[r²SCAN+rVV10] Al2SnAs2 in No. 109: cell volume per atom = 25 Å³ per atom
[r2SCAN] LiMnOs3 in Pbcm: cell volume per atom = 15 Å³ per atom
[HSEsol] K2ZnSb2Te5 in No. 62: cell volume per atom = 34 Å³ per atom
[r2SCAN] YSi5 in R-3m: cell volume per atom = 21 Å³ per atom
[r2SCAN] Ni2AlZr2N5 in No. 139: cell volume per atom = 10 Å³ per atom
[r2SCAN] Ba3HfO5 in No. 129: cell volume per atom = 18 Å³ per atom
[r2SCAN] SrMo2SnAs6 in P-1: cell volume per atom = 22 Å³ per atom
[r²SCAN+rVV10] LaAgSb2O5 in No. 4: cell volume per atom = 16 Å³ per atom
[r2SCAN] La2ScN3 in No. 164: cell volume per atom = 16 Å³ per atom
[r2SCAN] Fe5Si2S in P4/nmm: cell volume per atom = 13 Å³ per atom
[r2SCAN] Hf2SiN4 in Pca21: cell volume per atom = 12 Å³ per atom
[r²SCAN+rVV10] MgSb2SiTe6 in No. 147: cell volume per atom = 31 Å³ per atom